Simulation summary

formula; space group; method; result
bismuth manganite (BiMnO3); No. 15; r2SCAN+U; magnetic energy difference ΔE = E_other − E_FM (lowest-energy other order) 29 meV per magnetic atom
Lu3Hf3TaO13; No. 146; r2SCANh; "computed direct band gap 5.22 eV; computed band gap including spin-orbit coupling 5.08 eV; density 10.36 g/cm3; E_compound − E_competing phases -1 meV per atom"